When the band of the skeletal bend at N bonded to two C and Ge (mixed with the Ge-N stretch of N bonded to two C and Ge; skeletal bend at Ge bonded to three Ge and N; one mode per cell) at the reacting site after the step Ge-H* + SiMe3(NMe2) → Ge-NMe2* + SiHMe3 on Ge(100)-(2×1), with one H on each dimer atom (1.3 nm² cell) is calculated with r2SCAN+rVV10 (remark: not checked against measurements; the product may have lower forms), the infrared intensity (per cell, field normal to the surface) is 2.2 km/mol.